{"formula": "gaseous ReH2", "case": "name: rhenium dihydride", "xc": "PBE0-D3(BJ)//ωB97X-D3(BJ)", "remark": "not checked against measurements; a ground state's spin is unsure", "vertical ionization energy [eV]": 8.82, "ionization energy (adiabatic) [eV]": 7.55, "VEA [eV]": 1.18, "adiabatic EA [eV]": 1.24}
{"formula": "gaseous BMe(NMe2)2", "case": "name: bis(dimethylamino)(methyl)borane", "xc": "PBE0-D3(BJ)//ωB97X-D3(BJ)", "vertical ionization energy [eV]": 7.43}
{"formula": "gaseous BF2I", "case": "name: difluoroiodoborane", "xc": "B2GP-PLYP-D3(BJ)//ωB97X-D3(BJ)", "vertical ionization energy [eV]": 10.37, "ionization energy (adiabatic) [eV]": 10.13}
{"formula": "gaseous TaMeCl3", "case": "name: trichloro(methyl)tantalum", "xc": "PBE0-D3(BJ)//ωB97X-D3(BJ)", "remark": "not checked against measurements", "vertical ionization energy [eV]": 7.27, "ionization energy (adiabatic) [eV]": 6.77, "VEA [eV]": 1.14}